{"formula": "a-Si3N4 with 4.3 NH2/nm² and 4.3 NH/nm²", "case": "reaction Ru(chd)(CO)3 → RuC9H8O3(NH2)* (in which the surface's Si-N bond parts, with what it took from the surface in brackets; Ru(chd)(CO)3 = tricarbonyl(1,3-cyclohexadiene)ruthenium), 1.16 nm² cell", "xc": "r2SCAN+rVV10", "remark": "its edge-sharing tetrahedra may be unusually reactive; one patch of a glass that a learned potential made; the slab has a lower form", "length of the new O-Si bond in the product [Å]": 1.67, "length of the new C-N bond in the product [Å]": 1.33}